Computed values

We ran r2SCAN+rVV10 on r2SCAN geometries on one impact of a neutral 14.3 eV Xe atom on pristine Pt(111) (incident at 45° from the normal, on a line that passes 1.17 Å from Pt at the top and 1.94 Å from Pt at the top, slab at 0 K, at the moment of the greatest force on the projectile) (remark: not checked against measurements; one trajectory, not a mean) and found that its potential energy (relative to the slab at rest and the projectile far away) is 5.61 eV. When one impact of a neutral 25 eV H atom on Si(100)-(2×1) with Br-saturated dimers (1 Br on each dimer Si) (incident along the normal, aimed at a point 0.1 Å from the highest Si atom, on a line that passes 0.77 Å from Br 2.1 Å above the top and 0.10 Å from Si at the top, slab at 0 K, at the moment of the greatest force on the projectile) is calculated with PBEsol on r2SCAN geometries (remark: not checked against measurements; one trajectory, not a mean), the potential energy (relative to the slab at rest and the projectile far away) is 16.65 eV. When one impact of a neutral 8 eV He atom on pristine W(100) (incident along the normal, on a line that passes 0.90 Å from W at the top and 1.31 Å from W 1.5 Å below the top, slab at 0 K, at the moment of the greatest force on the projectile) is calculated with PBEsol on r2SCAN geometries (remark: not checked against measurements; one trajectory, not a mean), the potential energy (relative to the slab at rest and the projectile far away) is 5.44 eV. When one impact of a neutral 48 eV Ar atom on graphite(0001) (incident along the normal, on a line that passes 0.08 Å from C at the top and 1.36 Å from C at the top, slab at 0 K, at the moment of the greatest force on the projectile) is calculated with DFT-r2SCAN (remark: not checked against measurements; one trajectory, not a mean), the potential energy (relative to the slab at rest and the projectile far away) is 21.97 eV. When one impact of a neutral 15 eV Ar atom on surface-fluorinated monoclinic HfO2(-111) (F areal density 18.3 nm⁻²) (incident along the normal, aimed at a point 0.1 Å from the highest atom, which is F, on a line that passes 0.08 Å from F 1.8 Å above the top and 0.69 Å from Hf at the top, slab at 0 K, at the moment of the greatest force on the projectile) is calculated with RPBE on r2SCAN geometries (remark: not checked against measurements; one trajectory, not a mean), the potential energy (relative to the slab at rest and the projectile far away) is 8.54 eV.